Simulation summary

BFMg₂O₃ (Pnma)
functional: r²SCAN+rVV10
compression modulus: 135 GPa

InPt₂Y₂ (P4/mbm)
functional: r2SCAN
compression modulus: 107 GPa